DFT results

| Formula | Space group | Case | Method | Result |
|---|---|---|---|---|
| ZrN | P-62m, No. 189 | at the lattice parameters of ZrO | HSE | mean density of states in a window of roughly ±0.2 eV centred on EF 0.247 states/eV per atom |
| Sc3FeO | Pm-3m, No. 221 | ε_biax = -1.5% in the (111) plane | WC | mean density of states in a window of roughly ±0.2 eV centred on EF 1.159 states/eV per atom; spin polarisation near the Fermi level 17.61 %; maximum local spin moment 2.296 μB |